Calculated properties

- diffusion of the pair of substitutional Zn and a vacancy on Si sites along the coincidence interface of tetragonal MoSi2(110) with Ti-terminated TiN(111), commensurate 4:9 interface supercell, rotated 0.1°, TiN strained 0.9%/0.6%: RPBE (remark: the same calculation in r2SCAN missed its lab check; an idealized interface; may be too low, as the bulk's cell is small) migration barrier in the easiest direction minus the bulk's, plus the segregation energy -0.29 eV
- diffusion of the Ir vacancy along the Σ3 (112)[1-10] symmetric tilt grain boundary in CsCl-type IrAl: RPBE (remark: not checked against measurements) migration barrier in the easiest direction minus the bulk's, plus the segregation energy -0.49 eV
- diffusion of the Si vacancy along the (114)[1-10] symmetric tilt grain boundary in C11b MoSi2: RPBE (remark: not checked against measurements) migration barrier in the easiest direction minus the bulk's, plus the segregation energy -2.16 eV
- diffusion of the pair of substitutional Ge and a vacancy on Si sites along the (114)[1-10] symmetric tilt grain boundary in C11b WSi2: r2SCAN meta-GGA (remark: not checked against measurements; may be too low, as the bulk's cell is small) migration barrier in the easiest direction minus the bulk's, plus the segregation energy -1.45 eV